Q: What does r2SCAN give for rhombohedral Li2MnReO6 (lithium manganese rhenium oxide) [R3, No. 146]?
A: The computed direct band gap is 0.65 eV.

Q: What does r2SCAN give for hexagonal LiCa2Ir3 intermetallic [P63/mmc, No. 194]?
A: The cell volume per atom is 18 Å3/atom.

Q: What does r2SCAN give for CaPd2AuGe [P4/nmm]?
A: The formation energy is -0.7 eV atom⁻¹.

Q: What does r2SCAN+U give for monoclinic Rb2Co2O5 (rubidium cobalt oxide) [C2/m, No. 12]?
A: The formation energy is -1.1 eV atom⁻¹.

Task: estimate the PBE result for hexagonal TiCoGa intermetallic [P-62m, No. 189].
Answer: ρ 7.16 g cm⁻³, decomposition energy (negative if stable) -1 meV per atom, energy of cohesion 4.81 eV atom⁻¹ and DOS at the Fermi level 0.38 per eV per atom

Task: estimate the PBE result for orthorhombic Y3Ir4Ga4 intermetallic [Immm, No. 71].
Answer: ρ 10.51 g cm⁻³, decomposition energy (negative if stable) 53 meV per atom, energy of cohesion 5.50 eV atom⁻¹ and DOS at the Fermi level 0.62 per eV per atom

Task: estimate the r2SCAN result for half-Heusler LiInGe [F-43m].
Answer: ρ 5.12 g cm⁻³, decomposition energy (negative if stable) -90 meV per atom, energy of cohesion 2.95 eV atom⁻¹ and DOS at the Fermi level 0.00 per eV per atom

Task: estimate the PBEsol+DMFT at 600 K with a fixed double counting, paramagnetic result for Mn3B10 [P2/m] (double counting: fixed, kelvin: 600).
Answer: DMFT spectral gap in the paramagnetic state 0.0 eV, m*/m_band (DMFT) 1.7, Sommerfeld coefficient γ per formula unit from DMFT 17.0 mJ/(mol K²), DMFT long-time local moment along one axis in the paramagnetic state, maximum over sites 0.5 μB and maximum instantaneous local moment along a single axis (DMFT) 1.84 μB

Task: estimate the r2SCAN+U result for rhombohedral SrMn3O4 (strontium manganese oxide) [R-3m, No. 166].
Answer: formation energy -2.2 eV atom⁻¹

Task: estimate the r2SCAN result for monoclinic LiCuBF6 [C2/m, No. 12].
Answer: computed direct band gap 2.15 eV

Task: estimate the r2SCAN+rVV10 result for monoclinic Al2O2ClF [P21/m, No. 11].
Answer: elastic shear modulus 34 GPa and E 86 GPa

Task: estimate the r2SCAN result for orthorhombic Ba2Mn3ZnP4 (barium manganese zinc phosphide) [C222, No. 21].
Answer: computed direct band gap 0.49 eV

Q: What does r2SCAN give for rhombohedral RbBiS2 (rubidium bismuth sulfide) [R-3m, No. 166]?
A: The formation energy is -0.9 eV atom⁻¹.

Q: What does r2SCAN+rVV10 give for orthorhombic NaZnAuS2 (sodium zinc gold sulfide) [Pccm, No. 49]?
A: The cell volume per atom is 21 Å3/atom.

Q: What does r2SCAN give for hexagonal TiNiGa intermetallic [P-62m, No. 189]?
A: The elastic shear modulus is 51 GPa and the E is 138 GPa.

Task: estimate the r2SCAN+rVV10 result for PbSnO2 [Pc].
Answer: formation energy -1.4 eV atom⁻¹

Q: What does PBE give for orthorhombic PdPt4Ga2Al intermetallic [Pbam, No. 55]?
A: The elastic shear modulus is 43.4 GPa and the E is 120 GPa.

Task: estimate the r2SCAN result for monoclinic Cr2NbWO8 (chromium niobium tungsten oxide) [Cm, No. 8].
Answer: cell volume per atom 12 Å3/atom

Task: estimate the r2SCAN+rVV10 result for monoclinic LaCaPBr2 [P21/m, No. 11] (NM calculation).
Answer: ρ 4.03 g cm⁻³ and energy of cohesion 4.63 eV atom⁻¹

Task: estimate the r2SCAN+rVV10 result for tetragonal Tl2PdF4 (thallium palladium fluoride) [P4/mmm, No. 123].
Answer: net magnetization 0.0 μ_B/atom

Q: What does r2SCAN+U give for cubic CuGaCr4O8 (copper gallium chromium oxide) [F-43m, No. 216]?
A: The largest site-resolved magnetic moment is 2.43 μB, the μ_0M_s is 0.00 T and the magnetic energy difference ΔE = E_other − E_FM (lowest-energy other order) is -25 meV per magnetic atom.

Task: estimate the r2SCAN+D4 result for AsF3 [R3m].
Answer: cell volume per atom 17 Å3/atom

Task: estimate the r2SCAN+U result for orthorhombic CoGeF8 [Imm2, No. 44].
Answer: cell volume per atom 12 Å3/atom

Q: What does r2SCAN+U give for Li3FeMoO5 [P21]?
A: The cell volume per atom is 9 Å3/atom.

Task: estimate the r2SCAN result for orthorhombic LiN (lithium nitride) [Immm, No. 71].
Answer: ρ 1.93 g cm⁻³ and energy of cohesion 3.52 eV atom⁻¹

Task: estimate the r2SCAN+rVV10 result for hexagonal hafnium trifluoride [P63/mcm, No. 193].
Answer: net magnetization 0.0 μ_B/atom

Q: What does G0W0 from r2SCAN give for Ba2LuVO6 [Fm-3m]?
A: The computed direct–fundamental quasiparticle gap difference (G₀W₀, electron–hole interaction neglected) is 0.06 eV.

Task: estimate the r2SCAN result for hexagonal Gd2CuBi2 intermetallic [P63mc, No. 186].
Answer: computed band gap 0.0 eV

Task: estimate the PBE result for rhombohedral TiTaVB6 (titanium tantalum vanadium boride) [R3m, No. 160].
Answer: cell volume per atom 9 Å3/atom

Task: estimate the r2SCAN+rVV10 result for I-Cu2MoS4 [I-42m].
Answer: ρ 4.02 g cm⁻³, decomposition energy (negative if stable) 68 meV per atom and energy of cohesion 4.32 eV atom⁻¹

Q: What does r2SCAN+U give for monoclinic SrLa3Co2O8 (strontium lanthanum cobalt oxide) [Cm, No. 8]?
A: The ρ is 6.71 g cm⁻³ and the decomposition energy (negative if stable) is -16 meV per atom.

Q: What does r2SCAN give for orthorhombic CuAl intermetallic [Cmcm, No. 63]?
A: The ρ is 5.65 g cm⁻³, the decomposition energy (negative if stable) is 54 meV per atom, the energy of cohesion is 3.93 eV atom⁻¹ and the DOS at the Fermi level is 0.24 per eV per atom.
Experiment gives CuAl (η, C2/m) a density of 5.31 g/cm³.